DFT results

ZnBeS2 (space group No. 8), mobile holes (h⁺) by HSE06+SOC → thermoelectric power at 300 K and a carrier density of 1e+18 cm⁻³ 480 uV/K, thermoelectric power at 300 K and a carrier density of 1e+19 cm⁻³ 286 uV/K, thermoelectric power at 300 K and a carrier density of 1e+20 cm⁻³ 121 uV/K, thermoelectric power at 300 K and a carrier density of 1e+21 cm⁻³ 62 uV/K